Calculated properties

- triclinic C17H8Fe2O5 (space group P-1): r2SCAN+rVV10 electron effective mass at 20° from [1−10] 7.7 mₑ, electron effective mass at 23° from [011] 24 mₑ, electron effective mass at 8° from [11−1] 39 mₑ
- Cd4BeSe5 (space group I-4): r2SCAN+rVV10 bulk modulus B_0 58 GPa
- tetragonal Ru2Ge3 (space group P-4c2): r²SCAN electron DOS effective mass 3.7 mₑ, conduction band effective density of states N_c at 300 K 1.8e+20 per cm³, splitting between the lowest and second-lowest conduction bands 0.00 eV, m_h 0.29 mₑ, DOS effective mass m*_DOS (holes) 0.33 mₑ, effective density of states at the valence band edge at 300 K 4.7e+18 per cm³
- monoclinic Ni7Zr3P4 (space group C2/m): r²SCAN ω_p 2.09 eV, square root of the mean-square Fermi velocity 2.15 ×10⁵ m/s, ρ_0 × λ 26.6 ×10⁻¹⁶ Ω m², lowest free-carrier plasma energy 1.64 eV, largest intraband plasma frequency 2.33 eV, electrical resistivity times electron mean free path (ρ·λ) for transport along the best axis 21.7 ×10⁻¹⁶ Ω m²